Computed values

[LDA] Al3PAsSb in P3m1: V/N = 23.4 Å^3/atom
[GGA-PBE] monoclinic Cs₂AuCuO₂ in C2/m: V/N = 29.0 Å^3/atom
[GGA-PBEsol] tetragonal Mn₆InGaN₂ in P4/mmm, -3% biaxial strain in the (001) plane: V/N = 10.5 Å^3/atom
[WC] rhombohedral CaPbF₄ in R3̄m: compression modulus = 86 GPa
[PET-OMat-S+D3(BJ) (machine-learned potential)] monoclinic CdMnS₂ in Cm: softest optical mode frequency at q = 0 (negative if unstable) = 43.16 cm⁻¹
[GGA-PBEsol] monoclinic Sc₂In₂GaN₅ in Cm: electron effective mass = 0.20 m₀
[GGA-PBEsol] orthorhombic PtNi₅Si₃ in Amm2: ΔHf = -0.59 eV per atom
[PBEsol+U] cubic TiO₂ in Fd3̄m: theoretical band gap = 3.53 eV [observed: TiO2 (anatase, I41/amd): band gap 3.3 eV (298 K, stated as direct)]
[LDA] trigonal ZrSnS₃Se in P3m1: V/N = 22.3 Å^3/atom
[r²SCAN] Mg2Cu3Zn in R-3m (remark: doubtful: it includes the strain energy of another functional's geometry): ΔHf = -0.17 eV per atom
[LDA (VWN)] rhombohedral ZrSeTe in R3m: ⟨vF⟩ = 2.225 10⁵ m/s
[PET-OMAD-S (machine-learned potential)] tetragonal KNaAl₂Te₄ in I422, +3% uniaxial strain along [001], other dimensions held (remark: without LO-TO splitting): highest Γ-point phonon frequency = 324 cm⁻¹